{"formula": "MoMnPt4Al2 intermetallic", "sg": "P4mm", "xc": "AM05", "remark": "doubtful: it includes the strain energy of another functional's geometry", "formation energy per atom [eV per atom]": -0.50}
{"formula": "In2Ga2Sb3As", "sg": "Pm", "xc": "DFT (PBEsol)", "formation energy per atom [eV per atom]": -0.11}
{"formula": "Rh2Pt5", "sg": "C2/m", "xc": "PET-OMAD-S (machine-learned potential)", "formation energy per atom [eV per atom]": -0.02}
{"formula": "CoNi8CuSn2 intermetallic", "sg": "P3m1", "xc": "mBEEF", "remark": "doubtful: it includes the strain energy of another functional's geometry", "formation energy per atom [eV per atom]": -0.04}
{"formula": "Na4TeO5", "sg": "I4", "xc": "r2SCAN meta-GGA", "formation energy per atom [eV per atom]": -1.66}
{"formula": "yttrium scandium oxide YSc2O3", "sg": "P-3m1", "xc": "r2SCAN meta-GGA", "formation energy per atom [eV per atom]": -3.11}
{"formula": "yttrium indium copper telluride YInCu2Te4", "sg": "P2/m", "xc": "AM05", "formation energy per atom [eV per atom]": -0.46}
{"formula": "YZnPb", "sg": "P63/mmc", "xc": "TM", "remark": "doubtful: it includes the strain energy of another functional's geometry", "formation energy per atom [eV per atom]": -0.43}
{"formula": "Ba2PbSe4", "sg": "I4/mmm", "xc": "DFT-LDA", "remark": "doubtful: it includes the strain energy of another functional's geometry", "formation energy per atom [eV per atom]": -1.15}
{"formula": "CoNiCu5 intermetallic", "sg": "Cm", "xc": "r2SCAN meta-GGA", "formation energy per atom [eV per atom]": 0.09}
{"formula": "YZr2Rh4Zn intermetallic", "sg": "R-3m", "xc": "MACE-MPA-0 (machine-learned potential)", "formation energy per atom [eV per atom]": -0.74}
{"formula": "NiGe2 (nickel digermanide)", "sg": "Fm-3m", "xc": "DFT-LDA", "formation energy per atom [eV per atom]": -0.23}